First-principles data

We ran DFT (PBEsol) on randomly placed Cu atoms on W sites in W (Im-3m) (3.0 per 100 lattice sites) and found that its typical spacing from one copper atom to the closest other copper atom is 5.35 Å, its typical interatomic distance from copper to the closest tungsten atom is 2.71 Å and its typical spacing from one tungsten atom to the closest other tungsten atom is 2.71 Å.